Simulation summary

- CaCoGa₅ (space group P4/mmm): r²SCAN reflectance at 450 nm 66 %, reflectance at 550 nm 64 %, reflectance at 633 nm 57 %, reflectance at 650 nm 57 %